Calculated properties

compound, system, method, vertical rise Δz of Si at 77.07 fs [Å], vertical rise Δz of Si at 102.76 fs [Å], vertical rise Δz of Si at 135.76 fs [Å]
"bare NiSi(010), in the setting Pnma, whose b is the shortest axis", "recoil ejection of Si from the surface, kick along the outward normal to the Si atom, which has 4 Si-Ni and 1 Si-Si bonds to the surface and lies 0.01 Å below the highest atom, 1.13 nm² cell at 0 K, one trajectory after a recoil of 7.208 eV", r2SCAN molecular dynamics, 3.51, 4.04, 4.53